Crystal  Space group  Case  Functional  Remark  Total spin moment m_s of the cell [μ_B]  Highest spin magnetic moment among all atomic sites [μ_B]
AlOCl  Pmmn  N substituting for O, 1 in 8  rev-vdW-DF2  -  0.999  0.454
trigonal MoS2Se6W3  P3m1  I-for-S substitution (next to 3 Mo), 1-in-6 replacement  r2SCAN  doubtful: the moment doesn't fit the electron count, so bands are partly filled on this k-mesh  0.564  0.130
InGaAl2N4  P3m1  Zn substituting for Ga, 1 in 4  HSEsol  doubtful  0.000  0.111
rhombohedral In2S3  R-3c  Hg-for-In substitution, 1-in-12 replacement  PW91  doubtful  0.000  0.000